Crystal & Case & Functional & avg. bond length (stretching bonds) [Å] & Cartesian spring constant between the bonded atoms along the internuclear axis [eV/Å²] \\
\hline
OH-terminated α-cristobalite SiO$_{2}$(101) with 4.9 single Si-OH groups per nm² & band of the O-H stretch of OH bonded to Si (one mode per cell) at the reacting site before the step O-SiMe3* + SiH(NMe2)3 → O-SiH(NMe2)2* + SiMe3(NMe2) (earlier: SiMe3(NMe2) binds at O-H and loses NMe2 as HNMe2), 1.6 nm² per periodic cell & r²SCAN+rVV10 & 0.963 & 48.9 \\